First-principles data

* KYGeS₄ (P2₁), P-for-S substitution (site 3 of 4), on 1 of 16 sublattice sites: DFT-PBEsol net spin magnetic moment per cell 1 μ_B, largest local magnetic moment (spin contribution) 0.309 μ_B
* KTl₂TaSe₄ (I4̄2m), Cd-for-Tl substitution, 25% Cd substitution: TPSS (remark: doubtful) net spin magnetic moment per cell 0.333 μ_B, largest local magnetic moment (spin contribution) 0.087 μ_B
* V3O7 (Pmmn), N substituting for O (site 1 of 3), 1 in 28: HLE16 net spin magnetic moment per cell 3 μ_B, largest local magnetic moment (spin contribution) 1.294 μ_B
* InAl₇PAs₇ (Cm), neutral As vacancy (site 4 of 5), 32-atom supercell: hybrid DFT (HSE06) (remark: doubtful) net spin magnetic moment per cell 0.500 μ_B, largest local magnetic moment (spin contribution) 0.039 μ_B